Simulation summary

| Crystal | System | Theory | Remark | Spin-spin contribution to the zero-field splitting D [MHz] | Magnitude of the zero-field splitting parameter E (spin-spin contribution only) [MHz] |
|---|---|---|---|---|---|
| 4H-silicon carbide | magnesium–phosphorus complex ($\mathrm{Mg_{Si}}$–$\mathrm{P_{Si}}$), 4H structure, defect charge +1, electron spin 1, pair of quasicubic Si lattice sites, roughly C1 symmetry | PBEsol on HSE06 geometries | such values missed their lab check; not corrected for spin contamination | 992 | 265 |